HSE06 (partly with r2SCAN force constants) + T-matrix and Boltzmann transport gives Pd on Zn's site in wurtzite ZnO in P63mc (charge +1, 3 unpaired electrons, no free-carrier scattering, 1e20 defects/cm³) (remark: the same calculation in r2SCAN missed its lab check on dopants that give free carriers; leaves out scattering by the defect's spin or reorientation) a mean phonon-defect scattering rate from the mass change alone (1.5 THz) of 0.43 ns⁻¹, a mean phonon-defect scattering rate from the mass change alone (2 THz) of 2.0 ns⁻¹, a mean phonon-defect scattering rate from the mass change alone (3 THz) of 21 ns⁻¹ and a mean phonon-defect scattering rate from the mass change alone (4 THz) of 15 ns⁻¹.